Calculated properties

formula, case, theory, remark, result
amorphous In-Ga-Zn oxide (In:Ga:Zn = 4:1:1), "O atom (bonded to 4 In; to 3 In without the defect; 3.92 Å from the defect) at an O vacancy holding one H (charge +1; as H on metal; the missing O was bonded to 3 In; nearest metals In at 2.1 Å, In at 2.2 Å, In at 2.9 Å, In at 3.7 Å and In at 3.7 Å)", r2SCAN, "not checked against measurements; a learned potential made the glass; without the cell's charged background, about 0.2 eV higher per unit of positive charge; with the core hole its sign may differ", "O 1s XPS binding energy shift (initial-state approximation) referenced to the mean of all O sites in the defect-free film 0.01 eV; initial-state contribution to the O 1s binding energy shift, referenced to the same atom with no defect present 0.28 eV"
amorphous InGaO_x (In/Ga = 2/1), "In atom (bonded to 6 O at 2.07 to 2.29 Å), non-defective cell, melt-quench realization 5", r2SCAN, "such values missed their lab check, which had only other elements; a learned potential made the glass", ¹¹⁵In NQCC (C_Q) -184 MHz; η_Q 0.71
gas-phase reaction Mo(CH2CHCH2)Cp(CO)2 + SiCl₄ ⟶ MoCpCl(CO)2 + SiCl₃CH₂CHCH₂, -, ωB97M-V//ωB97X-D3(BJ), not checked against measurements, enthalpy of reaction at 298 K 82.7 kJ/mol; molar Gibbs energy change on reaction at 100 °C and a pressure of 1 bar 62.3 kJ/mol; molar Gibbs energy change on reaction at 200 °C and a pressure of 1 bar 57.8 kJ/mol; molar Gibbs energy change on reaction at 300 °C and a pressure of 1 bar 53.3 kJ/mol; molar Gibbs energy change on reaction at 400 °C and a pressure of 1 bar 49.0 kJ/mol
gaseous Rh(NH3), name: amminerhodium, binary-encounter-Bethe (BEB) theory on Hartree-Fock orbitals with an ωB97M-V threshold, not checked against measurements, 8 eV total electron ionisation (EI) cross-section 0.627 Å²; 15 eV total electron ionisation (EI) cross-section 4.35 Å²; 20 eV total electron ionisation (EI) cross-section 6.40 Å²; 30 eV total electron ionisation (EI) cross-section 9.07 Å²
amorphous GaZnO_x (Ga/Zn = 5/1), "Ga atom (bonded to 5 O; to 4 O without the defect; 2.29 Å from the defect) (the lower in coupling of 2 such) at interstitial H (charge -1; as a hydroxyl; nearest metals Ga at 2.3 Å, Ga at 2.3 Å, Zn at 3.0 Å, Ga at 3.0 Å and Ga at 3.1 Å)", HSE06 on r2SCAN geometries, such values missed their lab check; a learned potential made the glass; the structure isn't a minimum in HSE06; metals trap two of the electrons, C_Q (e²qQ/h) of ⁷¹Ga -26.6 MHz
cubic SrTiO₃ (Pm-3m) containing 6.2×10²⁰ cm⁻³ substitutional Ge on Ti sites (3.7% site fraction), "neutral dopants arranged periodically, fixed undoped r2SCAN cell, without spin-orbit interaction", r2SCAN, not checked against measurements, calculated undoped host band gap 2.279 eV; calculated lowest unoccupied minus highest occupied band energy in the doped supercell over the k-point set 2.294 eV
m-phase HfO₂(001) on an amorphous SiO₂ layer, Hf atom (bonded to 6 O at 2.04 to 2.31 Å; 2.0 Å from the defect's centre; 3.9 Å into the monoclinic HfO2 from the interface) at an O vacancy (charge -2; 2.5 Å into the monoclinic HfO2 from the interface) in a stack, HSE06, one small model of the interface, ground-state Hf partial charge from intrinsic atomic orbitals 1.06 e
Si₂N₂O, "primary knock-on silicon atom, in sinoite (c < b < a), an atom bonded to 3 N and 1 O in a 200-atom cell at 0 K, recoiling about 3° off a bond toward the bonded neighbour, 3° off-bond, 97° from the c axis, 0.1 Å from the O atom 1.6 Å ahead", r2SCAN molecular dynamics, -, maximum kinetic energy of any atom other than the PKA at a recoil energy of 32.6 eV 18.4 eV; maximum kinetic energy of any atom other than the PKA at a recoil energy of 35.7 eV 20.6 eV